Calculated properties

[PBEsol] triclinic Cu10In5B5As2S18 (P1, triclinic), dopant pair: middle: interaction energy of the pair (negative for attraction) = -0.318 eV
[r²SCAN+rVV10+SOC] triclinic Cu4Zn2Si2TeSe7 (P1, triclinic), far configuration (remark: doubtful: it includes the strain energy of another functional's geometry): interaction energy of the pair (negative for attraction) = -0.035 eV
[EAM (force field)] rhombohedral PdW15 (R-3m, rhombohedral), near configuration: interaction energy of the pair (negative for attraction) = -0.373 eV
[WC] orthorhombic HfW2MoSi7As (Amm2, orthorhombic), near configuration (remark: doubtful: it includes the strain energy of another functional's geometry): interaction energy of the pair (negative for attraction) = 0.006 eV
[PBEsol] trigonal ScTa5Nb10C8 (P3m1, trigonal), dopant pair: middle (remark: doubtful): interaction energy of the pair (negative for attraction) = 0.013 eV
[AM05] monoclinic Sn2Si6C2Ge5P (Cm, monoclinic), far configuration (remark: doubtful: it includes the strain energy of another functional's geometry): interaction energy of the pair (negative for attraction) = 0.285 eV
[MS2] hexagonal MnIr5Sn6 (P-62m, hexagonal), near configuration (remark: doubtful: it includes the strain energy of another functional's geometry): interaction energy of the pair (negative for attraction) = 0.308 eV
[HSE06] trigonal V7SiAl4C4 (P-3m1, trigonal), dopant pair: middle (remark: doubtful: it includes the strain energy of another functional's geometry): interaction energy of the pair (negative for attraction) = 0.582 eV
[PBEsol+D3(BJ)] triclinic Ba4Te2PS7 (P1, triclinic), far configuration (remark: doubtful: it includes the strain energy of another functional's geometry): interaction energy of the pair (negative for attraction) = -2.452 eV
[SOGGA11] triclinic Cd6SnSi5P9As3 (P1, triclinic), dopant pair: middle (remark: doubtful: it includes the strain energy of another functional's geometry): interaction energy of the pair (negative for attraction) = -0.071 eV
[r²SCAN+D3(BJ)] Ta6S11Br (P31m), middle pair (remark: doubtful: the cells may differ in a second way, such as a distortion that only some of them made, so their differences needn't come from the stated change): interaction energy of the pair (negative for attraction) = -0.272 eV
[r²SCAN+SOC] monoclinic Hf8Zr2C7N (Pm, monoclinic), dopant pair: middle (remark: doubtful: it includes the strain energy of another functional's geometry): interaction energy of the pair (negative for attraction) = 0.038 eV
[PBEsol] triclinic Rb6Zr3S2F16 (P1, triclinic), far configuration: interaction energy of the pair (negative for attraction) = -3.328 eV
[HSE03] orthorhombic V4SO7 (Imm2, orthorhombic), near configuration (remark: doubtful: it includes the strain energy of another functional's geometry): interaction energy of the pair (negative for attraction) = 0.948 eV
[r²SCAN] monoclinic Na6Np2O7N (Cm, monoclinic), dopant pair: middle (remark: doubtful: it includes the strain energy of another functional's geometry): interaction energy of the pair (negative for attraction) = 0.334 eV
[BLYP] Zr15C10N2O3 (Cm), close pair (remark: doubtful: it includes the strain energy of another functional's geometry): interaction energy of the pair (negative for attraction) = 0.071 eV